compound & space group & system & experimental value & theory & remark & result \\
\hline
MoSeTe & P-6m2 & - & - & r2SCAN & - & mean electron mass 0.69 electron masses \\
ZrSi2CGe2 & Imm2 & - & - & PBE & without LO-TO splitting & top optical phonon 788 cm⁻¹ \\
TiCo$_{2}$Al$_{2}$ & I4mm, No. 107 & +2% uniaxial deformation along [100], cell otherwise fixed & - & PBEsol & - & density of states within about 0.2 eV of the Fermi level 0.766 states/eV per atom; energy relative to the unstrained cell 4.020 meV/atom; uniaxial stress, positive in tension 5.220 GPa \\
SrPbTi2O6 & Pmm2 & +2.4% biaxial strain in the (100) plane & - & MACE-MPA-0 (machine-learned potential) & - & volume 13 Å³ per atom \\
Hf$_{3}$ZrN$_{4}$ & Cmmm, No. 65 & -0.75% isotropic strain within the (001) plane & - & PBEsol & - & longest distance from N to its first shell of neighbours 2.280 Å; strain normal to the (001) plane 0.554 % \\
2H-SiC & P63mc & started as wurtzite & - & PBEsol & - & energy relative to the P63mc (form 1) structure 3.10 meV/atom \\
CoNi$_{4}$Si$_{10}$ & I4/m, No. 87 & under +1.5% shear between [001] and [100] & - & r2SCAN & - & density of states within about 0.4 eV of the Fermi level 0.197 states/eV per atom; energy relative to the unstrained cell 1.052 meV/atom; shear stress 1.810 GPa \\
InScPI & P4mm & - & - & LAK & - & calculated smallest direct gap 0.183 eV \\
GaAl$_{3}$N$_{4}$ & Pm, No. 6 & -1% isotropic strain within the (010) plane & - & LDA & - & mean electron mass 0.30 electron masses \\
cubic K3Bi & Fm-3m & - & - & r2SCAN & - & Poisson's ratio (Hill average) 0.263 \\
Sr2ZrTiO6 & P4mm & - & - & HSE06 & - & calculated smallest direct gap 4.226 eV \\
CuFeCoAu & Pmm2, No. 25 & - & - & PBE & - & lattice constant a 2.986 Å; lattice constant b 3.023 Å; lattice constant c 5.954 Å; density 11.59 g/cm³; mean distance to the nearest neighbour 2.526 Å; shortest distance from Au to its first shell of neighbours 2.683 Å \\
copper & Fm$\bar{3}$m, No. 225 & - & longitudinal speed of sound 4.76 km/s (293 K, ultrasonic), transverse speed of sound 2.27 km/s (298 K), Debye temperature 310 K (fcc, 298 K) & GFN1-xTB (tight binding) & - & longitudinal speed of sound in a polycrystal 3.583 km/s; transverse speed of sound in a polycrystal 1.572 km/s; elastic Debye temperature 219.4 K \\
AlBAs2 & P-6m2 & - & - & PBE+D3(BJ) & doubtful & shear modulus (Hill average) 25.00 GPa; Young's modulus (Hill average) 64.29 GPa; elastic constant C11 195.0 GPa; elastic constant C12 114.9 GPa; elastic constant C13 7.25 GPa; elastic constant C33 27.20 GPa \\
ScAlN$_{2}$ & P3m1, No. 156 & under an applied pressure of 5 GPa & - & PBEsol & - & volume 12 Å³ per atom \\
HfZrN$_{2}$ & P$\bar{6}$m2, No. 187 & - & - & PET-OMat-S (machine-learned potential) & - & energy of formation -1.8 eV per atom \\